DFT results

| Compound | Space group | Theory | ΔEf [eV atom⁻¹] |
|---|---|---|---|
| Pb2SnZrO6 | P4/mmm | DFT (r2SCAN) | -2.16 |